Calculated properties

DFT-PBE predicts that an orthorhombic Zr₂CaBaO₆(100) slab (Imm2) (slab thickness = 8.9 Å) has a VBM depth below vacuum of 5.9 eV.